Simulation summary

According to r²SCAN, a Cu2CoSnS4(001) slab (I-42m, no. 121) has an IP of 5.29 eV.
At the r²SCAN level, an In2AlN3(100) slab (Cmc21, no. 36) shows an IP of 5.29 eV.
According to r²SCAN, a Sc3NSe3(100) slab (Pnma, no. 62) has an IP of 5.53 eV.
At the r²SCAN level, a SrCd2O3(103) slab (Immm, no. 71) shows an IP of 4.30 eV.